Simulation summary

Crystal  Case  Theory  Remark  Quadrupole coupling C_Q of ⁷¹Ga [MHz]  Field-gradient asymmetry η
InGaZnO4 in the amorphous state  Ga atom (bonded to 4 O; 3.04 Å from the defect) at interstitial H (charge -1; as a hydroxyl; nearest metals Ga at 2.2 Å, Zn at 2.4 Å, Ga at 2.4 Å, In at 2.9 Å and Ga at 3.0 Å)  r²SCAN  such values missed their lab check; a learned potential made the glass; metals trap two of the electrons, and in HSE06 such forms are almost never as stable as charge +1; includes a lasting rearrangement of the glass  -11.0  0.79